{"formula": "CH2NH adsorbed on Ru(10-15)", "xc": "r2SCAN+rVV10//rev-vdW-DF2", "remark": "the same calculation in rev-vdW-DF2 missed its lab check on binding energies", "Gibbs adsorption energy within the harmonic approximation at 200 °C and 10 Pa [eV]": -1.29, "Gibbs adsorption energy within the harmonic approximation at 300 °C and 10 Pa [eV]": -1.03, "Gibbs adsorption energy within the harmonic approximation at 400 °C and 10 Pa [eV]": -0.77}
{"formula": "CH4 adsorbed on Al-terminated Al3Ta(110)", "xc": "rev-vdW-DF2", "remark": "this method missed its lab check on binding energies", "Gibbs adsorption energy within the harmonic approximation at 200 °C and 10 Pa [eV]": 0.67, "Gibbs adsorption energy within the harmonic approximation at 300 °C and 10 Pa [eV]": 0.82, "Gibbs adsorption energy within the harmonic approximation at 400 °C and 10 Pa [eV]": 0.96}